Calculations on Ga2SbTe3Se in Cm, No. 8 with r2SCAN meta-GGA yield an average bond length from Se to its 2 closest atoms of 2.433 angstrom and an average bond length from Te to its 2 closest atoms of 2.651 angstrom.
With LDA (VWN), we obtain for cubic NbC (under +3.6% shear between [110] and [001]) a near-Fermi-level density of states (DOS, window half-width ≈ 0.2 eV) of 0.372 states/eV per atom and a mean Fermi velocity ⟨vF⟩ of 7.876 10⁵ m/s.
Calculations on CsGeSb in P3m1, No. 156 with PET-MAD-S 1.6+D3(BJ) (machine-learned potential) (remark: without LO-TO splitting) yield a highest-frequency Γ mode without LO–TO splitting of 195 cm^-1.
With TM, we obtain for Ba2ScTiO6 in Fm-3m, No. 225 a formation energy of -3.14 eV/atom.
With DFT (PBEsol), we obtain for bixbyite In2O3 in Ia-3, No. 206 ((111) plane strained biaxially by -1.5%) a strain energy of 4.558 meV atom⁻¹ and an avg. in-plane stress (+ = tension) of -3.742 GPa.
With N12, we obtain for RbCdIrH6 in F-43m, No. 216 an effective mass of electrons of 0.99 m0.
With OFR2, we obtain for Ni2Cu2Al in I4/mmm (+2% biaxial strain in the (001) plane) a near-Fermi-level density of states (DOS, window half-width ≈ 0.2 eV) of 0.476 states/eV per atom.
With DFT (PBEsol), we obtain for PtCu5 in P2/m, No. 10 a near-Fermi-level density of states (DOS, window half-width ≈ 0.4 eV) of 0.334 states/eV per atom and an ω_max(Γ) of the simulation cell of 258.6 cm^-1.
With DFT (PBEsol), we obtain for ordered Cs2.5Na0.5H2F in Cmmm, No. 65 a mean high-frequency relative permittivity of 2.947 and an isotropically averaged refractive index n(λ → ∞) of 1.717.
With DFT (PBEsol), we obtain for LaSnSbO6 in P312, No. 149 a formation energy of -2.19 eV/atom.
With DFT-LDA, we obtain for Al5N2As2Sb in R3m, No. 160 (remark: doubtful) a near-Fermi-level density of states (DOS, window half-width ≈ 0.2 eV) of 0.188 states/eV per atom.
Calculations on SnSc4S7 in P-3m1, No. 164 with r2SCAN+rVV10 yield a theoretical density of 3.315 g/cm³, a ⟨dNN⟩ of 2.576 angstrom, a lattice parameter along the a axis of 3.763 angstrom, a unit-cell parameter c of 21.36 angstrom and an avg. 1NN shell distance (S site) of 2.661 angstrom.